Calculations on the reaction Ge-O-H* + GaMe3 → Ge-O-GaMe2* + CH4 (next cycle's ligand exchange; following O-H* + GeCl4 → O-GeCl3* + HCl and then O-GeCl3* + H2O → O-GeCl2(OH)* + HCl and then O-GeCl2(OH)* + H2O → O-GeCl(OH)2* + HCl and then O-GeCl(OH)2* + H2O → O-Ge(OH)3* + HCl; the grafted Ge is bonded to one O of the surface) on α-cristobalite SiO2(101) surface with 4.9 single silanol groups/nm² (1.63 nm² cell) with transition-state theory on HSE06-D3(BJ)//r²SCAN+rVV10 (remark: r2SCAN+rVV10 missed its lab check on barriers) yield a common logarithm of the reaction rate in s⁻¹ per open site under 1 Torr of reactant gas at 100 °C of 0.9, a common logarithm of the reaction rate in s⁻¹ per open site under 1 Torr of reactant gas at 200 °C of 0.7, a common logarithm of the reaction rate in s⁻¹ per open site under 1 Torr of reactant gas at 300 °C of 0.6, a common logarithm of the reaction rate in s⁻¹ per open site under 1 Torr of reactant gas at 400 °C of 0.5, a log10 of the rate constant (s⁻¹) for reaction from the adsorbed state at 100 °C of 3.4 and a log10 of the rate constant (s⁻¹) for reaction from the adsorbed state at 200 °C of 5.4.